Simulation summary

[PBEsol ΔSCF on r²SCAN+rVV10 geometries] bare Mo(110), I atom (bonded to Ti, and to 3 Mo of the surface; one of 2 alike) of intact adsorbed TiI4, coverage 0.89 per nm² (remark: its lab check passed, but had no case like this; partly dissociated, with a bond stretched by over 18%; at best metastable, as a reacted form is lower): I 3d5/2 BE (vs. E_F, one-point calibration to experiment) = 620.41 eV
[RPBE ΔSCF on r²SCAN+rVV10 geometries] Ru(0001), with a quarter layer of O in hcp hollows (2×2), I atom (bonded to H, and to Ru of the surface) of intact adsorbed HI, coverage 0.99 per nm² (remark: its lab check passed, but had no case like this; at best metastable, as a reacted form is lower): I 3d5/2 BE (vs. E_F, one-point calibration to experiment) = 620.74 eV
[r²SCAN ΔSCF on r²SCAN+rVV10 geometries] NiSi(010) (clean surface, Pnma indexing, b = shortest axis), I atom (bonded to Si, and to Si of the surface) of intact adsorbed SiI4, coverage 0.89 per nm² (remark: its lab check passed, but had no case like this; the thin slab distorts; the surface is metastable, as it has a lower form; partly dissociated, with a bond stretched by over 18%; at best metastable, as a reacted form is lower): I 3d5/2 BE (vs. E_F, one-point calibration to experiment) = 619.84 eV
[RPBE ΔSCF on r²SCAN+rVV10 geometries] bare CoSi2(111), ending in a Si-Co-Si trilayer, I atom (in I2Si; bonded to Si, and to Co of the surface) of reacted SiI4 (split into I2Si (on Co and Si) and 2 × I (on Co and Si)), coverage 0.91 per nm² (remark: its lab check passed, but had no case like this; other products may be lower): I 3d5/2 BE (vs. E_F, one-point calibration to experiment) = 620.05 eV